Computed values

[Fe(C6H5N3)(H2O)5]³⁺ dissolved in water, octahedral, sextet, ligand bound by 1 ring N, protonated at ring N; ligand, in any protonation state: benzotriazole by B3LYP-D4/C-PCM with no outer waters -> bond distance between the iron centre and the N donor in the ligand ring 2.064 angstrom, minimum Fe–O(H2O) bond distance 2.038 angstrom, Fe–H2O bond length (max) 2.062 angstrom